DFT results

Formula; System; Method; Remark; Result
gas-phase reaction MoH2Cp2 + Si(OH)2(OSiH3)2 → MoH(OSi(OH)(OSiH3)2)Cp2 + H2; "second reactant: a molecular model of a geminal silanol; surface modeled: silica"; transition-state theory with Eckart tunneling on r²SCAN-D4//ωB97X-D3(BJ); not checked against measurements; "decadic logarithm of the reaction rate constant in cm³ per molecule per second at 100 °C in the high-pressure limit -36.6; decadic logarithm of the reaction rate constant in cm³ per molecule per second at 200 °C in the high-pressure limit -32.3; decadic logarithm of the reaction rate constant in cm³ per molecule per second at 300 °C in the high-pressure limit -29.5; decadic logarithm of the reaction rate constant in cm³ per molecule per second at 400 °C in the high-pressure limit -27.5"
6-atom Cu cluster on hydroxylated monoclinic HfO2(-111), with 2.3 terminal OH and 2.3 bridging OH per nm²; unreacted with the surface; DFT (PBEsol); the same calculation in r2SCAN+rVV10 missed its lab check; energy of the heaped or upright form less the flat-lying form -0.07 eV